| Formula | Symmetry | Functional | Remark | Result |
|---|---|---|---|---|
| WTeSe | #186 | DFT (r2SCAN) | - | mass per unit volume 8.97 g/cc; decomposition energy (negative if stable) 49 meV/atom; atomisation energy per atom 4.57 eV per atom |
| Ca7Mn8Si17O48 | P1 | r2SCAN+U | - | E_f -3.0 eV per atom |
| Sr5Cu12HgSi6Se24 | #5 | DFT (r2SCAN) | - | volume per atom 24 Å3/atom |
| Ca8Sn2Te9(01-17) surface | #164 | DFT (r2SCAN) | - | surface energy σ 0.4 J m⁻² |
| LaAuAl3 | I4mm | DFT (r2SCAN) | - | mass per unit volume 6.64 g/cc; decomposition energy (negative if stable) -49 meV/atom; atomisation energy per atom 4.35 eV per atom; DOS at the Fermi level 0.24 per eV per atom |
| defect chalcopyrite MnGa2Se4 | - | r2SCAN+rVV10 | - | mass per unit volume 4.91 g/cc; decomposition energy (negative if stable) -10 meV/atom; atomisation energy per atom 3.68 eV per atom |
| Lu2RuAl | #38 | DFT (r2SCAN) | - | volume per atom 21 Å3/atom |
| Gd4Cr4SiO20 | #12 | DFT (r2SCAN) | the magnetic order is undecided | magnetic moment per atom 0.0 Bohr magnetons per atom |
| AgBi16Zr15O56 | #1 | DFT (r2SCAN) | - | E_f -2.5 eV per atom |
| Y6Mg3O2N2Se6F2 | P-1 | hybrid DFT (HSE06) | - | calculated band gap 3.5 eV |
| SrGa2Se4 | Fddd | hybrid DFT (HSE06) | - | calculated band gap 3.1 eV |
| HfTaSe4 | #10 | r2SCAN+rVV10 | - | calculated band gap 0.0 eV |